junction between ZnO and Mg<sub>0.125</sub>Cd<sub>0.25</sub>Zn<sub>0.625</sub>O, (0001) orientation, at the in-plane lattice constant of Cd<sub>0.25</sub>Zn<sub>0.75</sub>O by HSE06+SOC → conduction band offset of Mg<sub>0.125</sub>Cd<sub>0.25</sub>Zn<sub>0.625</sub>O with respect to ZnO -0.302 eV, calculated energy gap of ZnO 2.47 eV, calculated energy gap of Mg<sub>0.125</sub>Cd<sub>0.25</sub>Zn<sub>0.625</sub>O 2.10 eV